DFT results

WMn2Ga (Fm-3m), (110) face, 6.2 Å slab
functional: PBEsol+DMFT
largest lasting magnetic moment of any d shell in the paramagnetic regime: 1.848 μB
maximum short-time (τ = 0) d-shell moment: 2.615 μB
quasi-particle mass in units of the bare band mass: 3.231

Sc3MnNi2 (P4/mmm)
functional: PBEsol+DMFT
largest lasting magnetic moment of any d shell in the paramagnetic regime: 3.306 μB
maximum short-time (τ = 0) d-shell moment: 3.506 μB

TiMoSi (Pnma), (001) face, 4.0 Å slab
functional: PBEsol+DMFT
largest lasting magnetic moment of any d shell in the paramagnetic regime: 0.143 μB
maximum short-time (τ = 0) d-shell moment: 1.803 μB
quasi-particle mass in units of the bare band mass: 1.143

CuCo2Sn2 (Pmma), Al_Sn defect (6-fold site), Al doping level: 25%
functional: PBEsol+DMFT
largest lasting magnetic moment of any d shell in the paramagnetic regime: 0.269 μB
maximum short-time (τ = 0) d-shell moment: 1.381 μB